DFT results

Li₅NBr₂ (space group Immm, orthorhombic), +1.5% (001) biaxial strain / hybrid DFT (HSE06) / theoretical E_g (direct): 3.436 eV / ΔE vs. the undeformed cell: 1.529 meV atom⁻¹ / average in-plane normal stress (+ tensile, − compressive): 1.038 GPa
RuAuF₆ (space group P3̄1c, trigonal) / SevenNet-0 (machine-learned potential) / lowest zone-center optical phonon frequency (negative if imaginary): -27.73 cm^-1
Ti₂FePd₉ (space group P4/mmm, tetragonal), shear strain of +4.5% between the [001] and [100] directions / EAM (force field) / ΔE vs. the undeformed cell: 5.947 meV atom⁻¹ / shearing stress (τ): 2.820 GPa
Ni5In3 (space group Cmmm), +0.8% biaxial strain in the (010) plane / HSEsol / theoretical energy gap: 0.0 eV
BeZrIrAl (space group F4̄3m, cubic) / WC (remark: without LO-TO splitting) / maximum zone-center phonon frequency (no LO-TO splitting): 358 cm^-1
Li₂TiCl₆ (space group P3̄1m, trigonal) / HSE06+D3 / theoretical energy gap: 3.6 eV
MgMnSe₂ (space group P4̄m2, tetragonal) / DFT-PBEsol / directional harmonic mean hole mass ⟨1/m_h*⟩⁻¹: 0.348 m_0 / Hill-averaged shear modulus G_H: 13.68 GPa / Hill-averaged Young's modulus: 37.75 GPa / second-order elastic constant C11: 76.13 GPa / second-order elastic constant C12: 35.74 GPa / second-order elastic constant C13: 46.48 GPa
YNbIr₂Sb₂ (space group Pmn2₁, orthorhombic) / PET-MAD-S 1.6 (machine-learned potential) / atomic volume: 22 A^3/atom
Y₃CoZn₂ (space group P4/mmm, tetragonal), at p = 1 GPa / DFT (r2SCAN) (remark: doubtful: the average over energy may be far from the value at the Fermi level itself, and can even change the other way) / near-Fermi-level density of states (DOS, window half-width ≈ 0.2 eV): 0.633 states/eV per atom
NaLiMgZrSe4 (space group P2/m), -1.5% uniaxial strain along [100], other dimensions held / revPBE0 / theoretical E_g (direct): 1.996 eV
FePd5 (space group Cmmm) / DFT-PBEsol / theoretical energy gap: 0.0 eV
InGaAl₃Sb₅ (space group R3m, rhombohedral) / hybrid DFT (HSE06) / theoretical E_g (direct): 0.944 eV
CoPtPd₂Si₄ (space group Pm, monoclinic) / DFT (LDA) / atomic volume: 14 A^3/atom
Ba₃HfZr₂P₆ (space group C2/m, monoclinic) / DFT (r2SCAN) / near-Fermi-level density of states (DOS, window half-width ≈ 0.4 eV): 0.158 states/eV per atom / Hill-averaged shear modulus G_H: 47.56 GPa / Hill-averaged Young's modulus: 118.0 GPa / ν_VRH: 0.240 / aggregate compressional wave velocity V_P: 5.104 km/s / speed of sound (shear waves, polycrystal): 2.985 km/s
Cd₅Zn₂S₆Se (space group R3m, rhombohedral) / DFT (LDA) / atomic volume: 23 A^3/atom
Au₆PbBi (space group Pmm2, orthorhombic) / hybrid DFT (HSE06) / Debye temperature derived from elastic moduli: 120.8 K
CaAgGa₃ (space group I4̄m2, tetragonal) / DFT (r2SCAN) / theoretical energy gap: 0.0 eV
Nb₅Se₄ (space group I4/m, tetragonal) / DFT (r2SCAN) / near-Fermi-level density of states (DOS, window half-width ≈ 0.2 eV): 0.515 states/eV per atom
Mn₂CoSi (space group F4̄3m, cubic) / DFT-PBEsol / near-Fermi-level density of states (DOS, window half-width ≈ 0.2 eV): 0.772 states/eV per atom / average v_F: 1.355 10⁵ m/s / DOS spin polarization near E_F: 97.55 % / highest spin magnetic moment among all atomic sites: 2.495 Bohr magnetons
Al3PtCu (space group R3m), at 2.5 GPa / CHGNet 0.3.0 (machine-learned potential) / atomic volume: 15 A^3/atom
TiVPtS6 (space group Cm), -2% biaxial strain in the (010) plane / DFT (LDA) / atomic volume: 17 A^3/atom
Fe₅PdPt₆ (space group Immm, orthorhombic) / DFT-PBEsol / atomic volume: 14 A^3/atom
Ga2SeS (space group Cm) / HSE06+D3 / theoretical energy gap: 2.1 eV
LaBiGeN₂O₂ (space group P3m1, trigonal) / MACE-MPA-0 (machine-learned potential) / atomic volume: 18 A^3/atom
Ga₃Al₂As₅ (space group I4̄m2, tetragonal), +3% axial strain in the [100] direction / DFT (r2SCAN) / c-axis lattice parameter: 27.92 Å / density: 4.572 g/cm^3 / nearest-neighbor distance averaged over all atoms: 2.457 Å / distance from aluminum to the closest atom in its first coordination shell: 2.454 Å / d_max from Al to its first coordination shell: 2.482 Å / average transverse strain: -0.691 %
Gd₄GeAsSe₂ (space group P2/m, monoclinic) / DFT-PBEsol / net magnetization: 3.5 μ_B/atom
Ga3NAs2 (space group I-4m2), +1.6% biaxial strain in the (001) plane / DFT-PBEsol / ΔE vs. the undeformed cell: 4.072 meV atom⁻¹ / average in-plane normal stress (+ tensile, − compressive): 2.207 GPa
Ti2N2S (space group Cmc21), +1% uniaxial strain along [001] / hybrid DFT (HSE06) / theoretical E_g (direct): 2.263 eV
Sr2MgAsPO8 (space group R3m) / DFT-PBEsol / theoretical E_g (direct): 3.832 eV
BaIn₂B₂O₇ (space group Cmcm, orthorhombic) / DFT-PBEsol / formation energy per atom: -2.2 eV atom⁻¹
Be₂Zn₂STe₃ (space group R3m, rhombohedral), shear strain of +1.12% between the [112̄0] and [0001] directions / SCAN+rVV10 / theoretical energy gap: 1.0 eV
Cd₃GeS₃Te (space group Amm2, orthorhombic), with the lattice vectors of Cd₃SnS₃Te / DFT (r2SCAN) / nearest-neighbor distance averaged over all atoms: 2.648 Å / mean bond length between the Ge site and its 6 nearest neighbours: 2.901 Å